Calculated properties

HSE06 hybrid DFT predicts that HfTi2Ag3 (space group P4/mmm) has an energy of formation of 0.21 eV/atom. optB88-vdW gives TaNbMo (space group I4/mmm, #139) (remark: doubtful: it includes the strain energy of another functional's geometry) an energy of formation of -0.06 eV/atom. HSE06 hybrid DFT predicts that Ta2V2CN (space group P3m1) has an energy of formation of -0.79 eV/atom. HSE06 hybrid DFT gives Ti2Ge (space group P-62m) (remark: doubtful: it includes the strain energy of another functional's geometry) an energy of formation of -0.69 eV/atom. rVV10 predicts that Li<sub>2</sub>HfCl<sub>6</sub> (space group R-3, #148) has an energy of formation of -2.06 eV/atom. r2SCAN meta-GGA predicts that CsBiN (space group C2/m, #12) has an energy of formation of -0.32 eV/atom. DFT (PBEsol) gives Sn<sub>3</sub>Si<sub>11</sub> (space group R3m, #160) an energy of formation of 0.12 eV/atom. HSE06 hybrid DFT gives Sr<sub>2</sub>Si<sub>3</sub>Al<sub>5</sub> (space group P-4m2, #115) (remark: doubtful: it includes the strain energy of another functional's geometry) an energy of formation of -0.18 eV/atom. HSE06 hybrid DFT gives HgInPSe (space group R3m, #160) (remark: doubtful: it includes the strain energy of another functional's geometry) an energy of formation of -0.33 eV/atom. DFT (PBEsol) predicts that NiZnSi (space group Imma, #74) has an energy of formation of -0.20 eV/atom. PET-OMAD-S (machine-learned potential) predicts that Ga<sub>2</sub>AlBAs<sub>4</sub> (space group I-42m, #121) has an energy of formation of -0.19 eV/atom. AM05 gives TiFeCoGa (space group F-43m, #216) an energy of formation of -0.55 eV/atom. DFT (PBEsol) predicts that Ba2AlBiO6 (space group Fm-3m) has an energy of formation of -2.31 eV/atom. AM05 predicts that Mg<sub>5</sub>Zr<sub>3</sub> (space group I4/mmm, #139) (remark: doubtful: it includes the strain energy of another functional's geometry) has an energy of formation of 0.10 eV/atom. PET-OMat-S+D3(BJ) (machine-learned potential) gives YTiBr<sub>2</sub>Cl<sub>4</sub> (space group P1, #1) an energy of formation of -2.07 eV/atom. r2SCAN meta-GGA predicts that AuSi (space group Immm, #71) has an energy of formation of 0.09 eV/atom. r2SCAN meta-GGA gives PdNiGe (space group P4/nmm, #129) an energy of formation of -0.44 eV/atom. r2SCAN meta-GGA gives CdZnGe (space group Cmcm, #63) (remark: doubtful: it relaxed to a cell whose proportions differ from the given one's by over 8%) an energy of formation of 0.18 eV/atom. DFT-LDA gives LaRh2B2P (space group I4/mmm) (remark: doubtful: it includes the strain energy of another functional's geometry) an energy of formation of -0.64 eV/atom. PET-OMat-S (machine-learned potential) predicts that Ti<sub>4</sub>Pt<sub>4</sub>Sn<sub>3</sub>Si (space group Pmm2, #25) has an energy of formation of -0.86 eV/atom. r2SCAN meta-GGA gives BaCa<sub>3</sub>Se<sub>4</sub> (space group Cmmm, #65) an energy of formation of -2.29 eV/atom. DFT-LDA gives YPd<sub>2</sub>Zn (space group Fm-3m, #225) an energy of formation of -0.79 eV/atom. r2SCAN meta-GGA gives HYSe<sub>2</sub> (space group R3m, #160) an energy of formation of -0.91 eV/atom. HSE06 hybrid DFT predicts that K2SnCd2Te4 (space group C2/m) has an energy of formation of -0.73 eV/atom. BEEF-vdW predicts that Cs2AgGaCl6 (space group Fm-3m) has an energy of formation of -1.51 eV/atom. r²SCAN+D3(BJ) gives KNaCdSn (space group F-43m, #216) an energy of formation of -0.22 eV/atom. PET-MAD-S 1.6 (machine-learned potential) gives LiMgPtBi (space group F-43m, #216) an energy of formation of -0.51 eV/atom. Experiment gives Y2S3 (P21/m) a formation enthalpy of -1180 kJ/mol (298 K). DFT (PBEsol) gives Y2S3 (space group C2/m) an energy of formation of -2.14 eV/atom. r2SCAN meta-GGA gives BaPt<sub>2</sub>Au<sub>4</sub> (space group I4/mmm, #139) an energy of formation of -0.37 eV/atom. MACE-MPA-0 (machine-learned potential) predicts that Mg<sub>2</sub>GeZn<sub>2</sub>O<sub>5</sub> (space group R3m, #160) has an energy of formation of -1.87 eV/atom. DFT-LDA predicts that Ca3HgF8 (space group Pm-3m) has an energy of formation of -3.70 eV/atom. DFT (PBEsol) gives Li<sub>2</sub>CoSnS<sub>4</sub> (space group I-42m, #121) an energy of formation of -0.71 eV/atom.